DFT results

KRb3Cd2Cl4Br4 (space group Amm2); HSEsol (remark: doubtful: it includes the strain energy of another functional's geometry); formation energy referenced to the I4/mmm phases of Rb₂CdCl₂Br₂ and K₂CdCl₂Br₂ 0.615 meV/atom